At the PBEsol at r2SCAN's lattice level, the C_i–Ga_Si center in 4H-silicon carbide (4H structure, net charge +1, Cs-symmetric geometry) shows a d(C–C) at the defect of 1.263 angstrom.